•Ge≡Ge3 defect near the Al₂O₃/Ge(001) interface, 0.6 Å into the Ge from interface 2, the lower (001) face of Ge against Al2O3, total charge 0, reaction: among the atoms of Ge• + HCl, a step that breaks O-Al, Al-Cl, O-H and Al-Cl and forms Ge-Cl, Ge-H and Al-O | r²SCAN (remark: one path at one site in one model; a more direct path may be much lower; more than one step, with one saddle converged; only H's modes are counted; not checked against measurements) | ΔZPE of the forward barrier for H -0.186 eV | change in forward barrier height due to zero-point energy, deuterated -0.131 eV | ΔE_ZPE,rev (H) -0.086 eV | zero-point contribution to the barrier of the back reaction with deuterium -0.061 eV | zero-point vibrational energy (ZPVE) correction to the energy of reaction, with H -0.100 eV | ZPE(final state) − ZPE(initial state), D isotope -0.071 eV